DFT results

Task: estimate the PBEsol result for In diffusion along the coincident-site Rh(111)/SiO₂(0001) heterointerface (O-terminated α-quartz SiO₂) (matched at 13:4 surface cells, rotated by 13.9°, SiO2 strained by -1.5% and -1.5%) (remark: the same calculation in r2SCAN missed its lab check; an idealized interface).
Answer: vacancy-mediated migration barrier of substitutional In on Rh sites along [1̄01], as an In–vacancy pair 2.71 eV and vacancy-mediated migration barrier of substitutional In on Rh sites along [12̄1], as an In–vacancy pair 2.71 eV